First-principles data

formula; space group; theory; result
Ba₂Sr₅CaRh; I4mm; DFT-r2SCAN; "Vzz(Ba) -1.19 ×10²¹ V/m²; electric field gradient asymmetry η at the barium nucleus 0.50; unsigned quadrupole coupling constant (QCC) of Ba 6.80 MHz; highest Ba NQR frequency 3.54 MHz; Vzz(Ca) -1.77 ×10²¹ V/m²; electric field gradient asymmetry η at the calcium nucleus 0.00"
MoMnGaC; P6₃mc; DFT-r2SCAN; "Im ε_inter at ħω = 3 eV 16; Im ε_inter at ħω = 5 eV 13"
ZrNbGe2Sb2; P4mm; DFT-r2SCAN; "average Bader charge of Zr 1.44 e; average Bader charge of Nb 1.00 e; average Bader charge of Ge -0.54 e; average Bader charge of Sb -0.69 e"
Sr₂HfTaO₆; Fm3̄m; DFT-r2SCAN; "Vzz(Sr) 0.00 ×10²¹ V/m²; Vzz(Hf) 0.00 ×10²¹ V/m²; Vzz(Ta) 0.00 ×10²¹ V/m²; Vzz(O) -0.70 ×10²¹ V/m²; electric field gradient asymmetry η at the oxygen nucleus 0.00; unsigned quadrupole coupling constant (QCC) of O 0.433 MHz"
Sc₂HfZrP₄; P2/m; DFT-r2SCAN; "elastic modulus c11 225 GPa; elastic modulus c12 61.2 GPa; elastic modulus c13 83.4 GPa; elastic modulus c22 226 GPa; elastic modulus c23 83.3 GPa; elastic modulus c33 201 GPa"
Ti₂Co₃Si; P6₃/mmc; DFT-r2SCAN; "average Bader charge of Ti 1.40 e; average Bader charge of Co -0.86 e; average Bader charge of Si -0.22 e"
LiMg₂OsH₇; P6₃/mmc; DFT-r2SCAN; "DOS effective mass md* of the conduction band 2.0 m_0; effective density of states for electrons at T = 300 K 7.1e+19 cm^-3; energy separation to the next conduction band 0.45 eV; hole effective mass mp* 4.1 m_0; density of states effective mass of holes 7.3 m_0; effective DOS Nv (T = 300 K) 4.9e+20 cm^-3"
HfPt₉In₂; P4/mmm; DFT-r2SCAN; worst-axis ρ0λ 17.9 ×10⁻¹⁶ Ω m²
Sc₂CoAl₄Si₂; I4/mmm; DFT-r2SCAN; "L* value 74; a* 0.00; CIELAB b* (+ yellow, − blue) 1; C*ab 1"
La₃Zn₂In₂; C2/m; DFT-r2SCAN; "worst-axis ρ0λ 31.3 ×10⁻¹⁶ Ω m²; spin polarisation of the current 0.0 %"
Mg₃Pd₂Sn₂; C2/m; DFT-r2SCAN; "Re(ε) at 633 nm -3.7; imaginary relative permittivity (2nk) at 633 nm 24"
Ba₃O₂(PO₄); Cm; DFT-r2SCAN; "elastic modulus c11 55.4 GPa; elastic modulus c12 30.2 GPa; elastic modulus c13 43.6 GPa; elastic modulus c22 84.3 GPa; elastic modulus c23 45.9 GPa; elastic modulus c33 76.3 GPa"